compound	space group	system	functional	remark	result	measured
orthorhombic sodium metagermanate (Na2GeO3)	Cmc2_1, No. 36	at 5 GPa	PBEsol	-	electron band mass 0.42 m_0	-
Mg1 S2 Sn1	-	freestanding sheet, +1% uniaxial strain along the shortest lattice vector	GLLB-SC	doubtful	harmonic mean of the directional hole effective masses 1.649 m_0	-
Ta3Nb2C5	I4/mmm	-	revPBE	-	D(E) averaged from about 0.2 eV below to about 0.2 eV above EF 0.338 states/eV per atom	-
rhombohedral barium metatitanate	-	-	GW (G0W0@LDA)	-	calculated VBM–CBM gap 4.3 eV	BaTiO3 (P4mm): band gap 3.1 eV (single crystal)
CuAu-ordered Ga2AsSb	P-4m2	-	r2SCAN+rVV10	-	calculated VBM–CBM gap 0.0 eV	GaAs0.5Sb0.5 (alloy, F-43m): band gap 0.81 eV
hexagonal Nb1 Te4 W1	P-6m2, No. 187	(0001) plane strained biaxially by -3%, remaining dimensions unchanged	rev-vdW-DF2	-	D(E) averaged from about 0.2 eV below to about 0.2 eV above EF 0.694 states/eV per atom; E(ε) − E(0) 24.05 meV atom⁻¹; average in-plane stress (tensile positive) -4.791 GPa	-
LaY3O6	R3	+1.2% biaxial strain in the (0001) plane	PBEsol	doubtful	harmonic mean of the directional hole effective masses 1.944 m_0	-
TiTaC	R3m	-	PBEsol	-	unit-cell parameter a 3.085 Å; lattice constant c 14.48 Å; ρ 10.05 g cm⁻³; average nearest-neighbor distance ⟨dNN⟩ 2.117 Å	-
SnWO5	Pmc21	-	r2SCAN	-	calculated minimum direct energy gap 3.072 eV	-
wurtzite CdS	P63mc	-	PBEsol	-	harmonic mean of the directional hole effective masses 0.317 m_0; Hill-averaged shear modulus GH 17.32 GPa; Young's modulus (Voigt–Reuss–Hill average) 47.52 GPa; elastic stiffness coefficient c11 86.04 GPa; elastic stiffness coefficient c12 52.72 GPa	hole mass 0.8 m_e (density-of-states), shear modulus 15 GPa, Young's modulus 45 GPa, C11 85.6 GPa, C12 54 GPa (greenockite, single crystal, 298 K)
trigonal Hf1 Se6 Sn1 Zr1	P3m1, No. 156	(0001) biaxial strain, ε = -1%	PBE+D3(BJ)	-	unit-cell parameter a 3.725 Å; lattice constant c 18.29 Å; ρ 6.514 g cm⁻³; average nearest-neighbor distance ⟨dNN⟩ 2.684 Å; shortest Hf–neighbor distance in the first coordination shell 2.668 Å; longest Hf bond length in the first coordination shell 2.669 Å	-
Ag2CuSb	P3m1	at 2.5 GPa	r2SCAN	-	atomic volume 18 A^3/atom	-
orthorhombic ordered Sn0.75Ge0.25O2	Cmmm, No. 65	-	rigid-ion Morse (force field)	without LO-TO splitting	highest phonon wavenumber at q = 0 (without LO–TO splitting) 890 cm-1	-
rhombohedral Al1 In1 O3	R3m, No. 160	-	SevenNet-0+D3(BJ) (machine-learned potential)	-	elastic stiffness coefficient c11 115.4 GPa; elastic stiffness coefficient c12 185.6 GPa; elastic stiffness coefficient c13 55.91 GPa; elastic stiffness coefficient c33 60.49 GPa; elastic stiffness coefficient c44 -17.77 GPa	-
Ge2ZrHfO6	Pmm2	-	mBJ	doubtful	harmonic mean of the directional hole effective masses 0.833 m_0	-
orthorhombic ordered GeSe0.5Te0.5	Pmn2_1, No. 31	-	r2SCAN+rVV10	-	harmonic mean of the directional hole effective masses 0.213 m_0	-
A15 Nb3Ga	-	-	MS2	-	ΔHf -0.2 eV atom⁻¹	-
rhombohedral Zr2CH	R-3m, No. 166	-	PBEsol	-	calculated VBM–CBM gap 0.0 eV	-
trigonal Al1 Ga3 In4 N8	P3m1, No. 156	-	MACE-MPA-0 (machine-learned potential)	without LO-TO splitting	highest phonon wavenumber at q = 0 (without LO–TO splitting) 692 cm-1	-
GaSc2AlN4	P2/m	-	PBEsol	-	atomic volume 10 A^3/atom	-
monoclinic ordered AlP0.25As0.75	Cm, No. 8	(001) biaxial strain, ε = -0.75%	PBE0@PBE	-	calculated minimum direct energy gap 3.174 eV	-
tetragonal zinc monoxide (ZnO)	P4_2/mnm, No. 136	-	PBEsol	-	calculated VBM–CBM gap 0.7 eV	ZnO (P63mc): band gap 3.37 eV (300 K)
trigonal ordered Mg0.25Zn0.75O	P3m1, No. 156	-	PBEsol	-	lowest Γ-point phonon frequency excluding acoustic modes (imaginary reported as negative) 70.83 cm-1	-
Ag1 B1 P2 S6	-	freestanding sheet	PBE	-	unit-cell parameter a 5.547 Å; unit-cell edge length b 12.21 Å; average nearest-neighbor distance ⟨dNN⟩ 2.047 Å; thickness t measured between outermost atomic centres 3.573 Å; shortest P–neighbor distance in the first coordination shell 1.979 Å; longest P bond length in the first coordination shell 2.191 Å	-